First-principles data

Ge3Hf3N8 (R3)
functional: PBE
calculated electronic band gap: 1.12 eV

Li2TaNbO6 (R-3)
functional: AM05
calculated electronic band gap: 2.83 eV

RbFeF4 (P4/mmm), +3% (001) biaxial strain
functional: HSE06
calculated electronic band gap: 4.63 eV

MoMnP2 (P-3m1)
functional: revPBE
calculated electronic band gap: 0.00 eV